Computed values

DFT-r2SCAN gives the (011) surface of V2W (Fmmm) a work function Φ of 4.17 eV.
DFT-r2SCAN predicts that Al4Li20H7F25 (R3, rhombohedral) has a magnetic moment of 0.00 Bohr magnetons per atom.
the study of adsorption in HSE06 (starting from r²SCAN's structures) predicts that the (10-10) MoZn3N4 surface (P63mc, hexagonal) has a HSE06 adsorption energy of H of 0.07 eV.
DFT-r2SCAN gives CdTi2N (P63/mmc, hexagonal) an E_f of -1.11 eV/atom.
r²SCAN+rVV10 gives Pt7Te (Fm-3m, cubic) a cell volume per atom of 15.9 Å³ per atom.
DFT-r2SCAN gives thortveitite (Sc2Si2O7) a magnetic moment of 0.00 Bohr magnetons per atom.
r²SCAN+U gives CaCu2O3 (Pmmn) a cell volume per atom of 12.1 Å³ per atom.
DFT-r2SCAN predicts that OsBeSi (I4mm) has a calculated bandgap of 0.65 eV.
r²SCAN+rVV10 predicts that C4S6 (P21/c) has an E_f of 0.32 eV/atom.
r²SCAN+rVV10 predicts that La2CsPS2 (P63/mmc, hexagonal) has a magnetic moment of 0.00 Bohr magnetons per atom.
DFT-PBEsol gives Zr2CuN2S2 (P2/m, monoclinic) a cell volume per atom of 15.1 Å³ per atom.
DFT-r2SCAN gives Nb20ScGdLi2O32 (P1, triclinic) (remark: the magnetic order is undecided) a largest atomic magnetic moment of 6.84 μ_B.